Calculated properties

RPBE run on Pd2Al3 (P-3m1), O at a vacancy of Pd near Pd on Al's site, replacing one 1a Al atom (remark: not checked against measurements; probably only metastable against splitting into two defects) finished: formation energy relative to that of interstitial O next to a vacancy of Al, vacancy on the 1an Al site = -0.44 eV